A free-standing 0.47 nm diameter [010] nanowire of Ni2Si (Pnma) (6 atoms per repeat, as Ni4Si2, 300 K, current along the wire) was studied in r2SCAN meta-GGA (remark: not checked against measurements), where its ballistic conductance equals 4.00 G₀, its ballistic conductance per cross-sectional area equals 1.79 ×10¹⁵ S/m², its ratio to the bulk's ballistic conductance per area equals 2.75 and its ratio to the bulk's conductivity (at the same constant relaxation time) equals 4.08.
Within ωB97M-V//ωB97X-D3(BJ), gaseous Si(iPr)F (name: fluoro(isopropyl)silicon) (remark: not checked against measurements) is found to have an adiabatic ionization energy of 8.24 eV.
The intrinsic-type stacking fault on the (111) plane of ZnS (F-43m) (ε_zz = −3% (z ∥ plane normal), enthalpy at the corresponding fixed σ_zz, repeat distance 51 Å) was studied in HSE06 on r2SCAN geometries (remark: not checked against measurements; a shift away from the gap comes only from the repetition), where its calculated band gap narrowing equals -0.019 eV, its valence band edge relative to the perfect crystal's equals -0.008 eV and its conduction band edge relative to the perfect crystal's equals 0.011 eV.
An O atom (bonded to 3 In at 2.04 to 2.13 Å) in amorphous In-Ga-Zn oxide (In:Ga:Zn = 3:1:2) (defect-free, quenched sample 6) was studied in r2SCAN meta-GGA (remark: such values missed their lab check; a learned potential made the glass), where its quadrupole coupling C_Q of ¹⁷O equals 6.08 MHz and its field-gradient asymmetry η equals 0.38.
Within HSE06 ΔSCF on r2SCAN+rVV10 geometries, a C atom (in C2H3O2; bonded to 3 H and C) of reacted acetic acid (split into C2H3O2 (on Al) and H (on O)) on bare α-Al2O3(0001) (coverage 0.73 per nm²) (remark: other products may be lower) is found to have a core-level C 1s binding energy (from the vacuum level of the adsorbate-free surface, calibrated to one measured line) of 290.70 eV.
Interstitial As in Si2CN4 (Aea2) was studied in DD-RSH-CAM (remark: a lower state may be missing; this method missed its lab check), where its transition level above valence band (0/-1) equals 4.01 eV and its transition level below conduction band (0/-1) equals 3.46 eV.
Within DFT (PBEsol), La-doped rutile TiO2 with 2 La replacing Ti and 1 O vacancy per 8 formula units (film orientation: (101), in-plane lattice: clamped to SnO2, space group: P1, configuration: lowest in energy found, axes: ideal rutile cell) (remark: the same calculation in PBEsol on the r2SCAN+rVV10 structure missed its lab check; the rutile cell is probably only metastable; the rutile cell is partly reconstructed; for one orientation of the dopants) is found to have an optical permittivity along a of 5.12, an optical permittivity along b of 4.97 and an optical permittivity along c of 5.43.
Zn-Ta co-doped wurtzite AlN with 25% Zn and 12.5% Ta on the cation sites (unstressed, one Al30Zn12Ta6N48 SQS, uniform polarity inversion across the flat-layer hexagonal state) was studied in DFT (PBEsol) (remark: not checked against measurements), where its switching barrier equals 133.5 meV per formula unit, its energy of the reversed state relative to the start, with the dopants left in place equals -5.5 meV per formula unit and its spontaneous polarization (half the charge switched along c) equals 126.5 μC/cm².
the isolated neutral Zn–Pb diatomic system (lowest state found, referenced to the free atoms) was studied in scalar-relativistic MP2 (remark: not checked against measurements), where its interaction energy (0.8 Å apart) equals 531.2 eV, its interaction energy (0.9 Å apart) equals 330.7 eV and its interaction energy (1 Å apart) equals 208.7 eV.
Within r2SCAN+rVV10, adsorbed C2H2 on the hydroxylated (-111) surface of monoclinic ZrO2, with 4.5 bridging OH groups per nm² (undissociated, 0.75 molecules/nm²) (remark: a bond of the surface opens) is found to have a shortest bond from adsorbate C to surface Zr of 2.33 Å, a shortest bond from adsorbate C to surface O of 1.42 Å, a largest change in C-C bond length on adsorption of 0.131 Å and a largest change in C-H bond length on adsorption of 0.031 Å.
the aqueous cleavage of the Si-O bond of Si(OH)2-O in the ring Si(OH)2O(SiH2O)4 (a cluster model of SiO2) by F⁻ (3 added explicit waters, c(etchant) = 1 mol/L, along the associative path) was studied in ωB97M-V/SMD//B3LYP-D4 (remark: this method missed its lab check), where its Gibbs energy of the reactant complex relative to the separated reactants (25 °C) equals 10.3 kJ/mol, its Gibbs energy of the first transition state relative to the separated reactants (Si-F forms, 25 °C) equals 17.9 kJ/mol, its Gibbs energy of the intermediate relative to the separated reactants (adduct, 25 °C) equals 11.8 kJ/mol, its Gibbs energy of the second transition state relative to the separated reactants (Si-O breaks, 25 °C) equals 54.1 kJ/mol and its Gibbs energy of the product complex relative to the separated reactants (25 °C) equals 26.3 kJ/mol.
Within RPBE//PBE0-D3(BJ), the gas-phase reaction CF4 → CF3 + F is found to have a reaction enthalpy at 298 K of 502.3 kJ/mol.
an MFM capacitor of tetragonal (P4mm) PbTiO3 (001) with its Ni-terminated NiAl(001) top and bottom electrodes shorted (abrupt interfaces, CsCl-type NiAl strained to match a single-domain, TiO2-terminated film of 17 cation planes) was studied in spin-polarized r2SCAN+rVV10 on geometries relaxed without spin (remark: the same calculation in HSE06 missed its lab check; carriers spilled into the film in r2SCAN+rVV10, so barriers and fields reflect a pinned band edge, not the interface), where its electron barrier (interface that the polarization points away from) equals 0.69 eV, its electron barrier (interface that the polarization points toward) equals -0.44 eV, its hole barrier (interface that the polarization points away from) equals 1.29 eV and its hole barrier (interface that the polarization points toward) equals 2.42 eV.
Within optB88-vdW//r2SCAN+rVV10, the reaction Ru(tmm)(CO)3 → Ru(tmm)(CO)2* + CO (Ru(tmm)(CO)3 = tricarbonyl(trimethylenemethane)ruthenium) at a full inhibitor layer of butyltrihydroxysilane (bound by Si(nBu)(OH)3 + H* → SiC4H11O2* + H2O; 2.8 per nm²), less one molecule per cell, on OH-terminated amorphous SiO2 (4.1 OH nm⁻²) (simulation cell cross-section 1.45 nm²) (remark: not checked against measurements; one patch of a glass that a learned potential made; the slab has a lower form) is found to have a transition-state energy (relative to the separated reactants) of 0.81 eV, an activation barrier (from the adsorbed state) of 1.72 eV, a shift of the transition-state energy by the inhibitor (inhibited less uninhibited surface, each at its best site) of 0.10 eV, a reaction energy (from the separated reactants to the adsorbed products) of 0.76 eV and a reaction energy (from the separated reactants to the separated products) of 0.97 eV.
Hf2Hg (I4/mmm) (cell and coordinates from the r²SCAN meta-GGA) was studied in DFT (PBEsol) (remark: the lattice has imaginary phonons at 295 K in one or more functionals), where its mean Fermi velocity equals 4.35 ×10⁵ m/s.
Within transition-state theory on ωB97M-V, the gas-phase reaction Te(OtBu)2 + H2O → Te(OH)(OtBu) + tBuOH (remark: not checked against measurements; the barrier from the reactants' complex may be much higher) is found to have a log10 of the rate per molecule in s⁻¹ under 100 Pa of the co-reactant (200 °C) of -4.5, a log10 of the rate per molecule in s⁻¹ under 100 Pa of the co-reactant (300 °C) of -3.3 and a log10 of the rate per molecule in s⁻¹ under 100 Pa of the co-reactant (400 °C) of -2.5.